| formula | system | method | mean coordination bond length ⟨V–O(carboxyl)⟩ [Å] | average vanadium–oxo bond length [Å] | average V–OH bond length [Å] | hydrogen-bond number NHB (donor: solute, acceptor: outer waters) | number of H-bonds accepted by the solute from the outer waters |
|---|---|---|---|---|---|---|---|
| [VO2(C2H3O2)(OH)]- in aqueous media | tetrahedral, singlet, ligand bound by 1 carboxyl O; ligand, in any protonation state: acetate | B3LYP-D4/C-PCM with 12 explicit outer waters | 1.906 | 1.629 | 1.775 | 1 | 7 |